glassy InGaZnO4, O atom (bonded to 1 In, 1 Ga and 1 Zn; 1.76 Å from the defect) at interstitial H (charge +1; as a hydroxyl; nearest metals Ga at 2.5 Å, Zn at 2.5 Å, Zn at 2.5 Å, Zn at 2.6 Å and Ga at 3.0 Å) by r²SCAN (remark: such values missed their lab check; a learned potential made the glass) → quadrupole coupling C_Q of ¹⁷O -3.22 MHz, field-gradient asymmetry η 0.83